| Formula | Space group | Functional | Median energy of the optical transitions [eV] |
|---|---|---|---|
| monoclinic In2Ga2Te5S | Cm, #8 | HSE06+D3(BJ) | 4.271 |
| monoclinic CuNCO | P21/m, #11 | rev-vdW-DF2 | 4.338 |
| orthorhombic HgZn4STe4 | F222, #22 | HSE06 | 5.157 |
| wurtz-stannite Ag2CdGeS4 | - | r2SCAN | 5.729 |